Calculated properties

crystal, symmetry, method, result
tetragonal CuMo, No. 123, GGA-PBEsol, DOS near EF (about ±0.2 eV) 0.680 states/eV per atom; Fermi-surface average of vF 5.719 10⁵ m/s; Voigt–Reuss–Hill shear modulus 63.86 GPa; VRH-averaged elastic modulus E 174.9 GPa; ν (Hill average) 0.369; longitudinal sound speed in the polycrystalline material 5.575 km/s
orthorhombic CNNbW, No. 25, GGA-PBEsol, DOS near EF (about ±0.2 eV) 0.116 states/eV per atom